Formula & Symmetry & System & Functional & Result \\
\hline
Ga2AlB2Sb5 & R3m & - & PBEsol & lowest zone-center optical phonon frequency (negative if imaginary) 35.26 cm⁻¹ \\
GaAs & - & +2.4% uniaxial strain parallel to [111] & LDA & lowest zone-center optical phonon frequency (negative if imaginary) 261.4 cm⁻¹ \\
Al$_5$P$_4$Sb & R3m, #160 & - & GFN1-xTB (tight binding) & lowest zone-center optical phonon frequency (negative if imaginary) 18.64 cm⁻¹ \\
LaRuZnB2 & I-4m2 & - & HSE06 & lowest zone-center optical phonon frequency (negative if imaginary) 93.71 cm⁻¹ \\
ZrZnCu$_2$Se$_4$ & I$\bar{4}$2m, #121 & - & PBEsol & lowest zone-center optical phonon frequency (negative if imaginary) 44.55 cm⁻¹ \\
Mo$_7$Ta & Cmmm, #65 & - & EAM (force field) & lowest zone-center optical phonon frequency (negative if imaginary) 129.5 cm⁻¹ \\
Cd$_2$Hg$_2$S$_3$Te & R3m, #160 & - & PBEsol & lowest zone-center optical phonon frequency (negative if imaginary) 15.96 cm⁻¹ \\
TiLaAs & P4/nmm, #129 & - & PBEsol & lowest zone-center optical phonon frequency (negative if imaginary) 85.16 cm⁻¹; phonon contribution to the basal-plane electrical resistivity at 300 K 30.78 μΩ·cm; phonon contribution to the c-axis resistivity at 300 K 78.99 μΩ·cm; total EPC strength λ 0.257; electron mean free path at 300 K 5.531 nm \\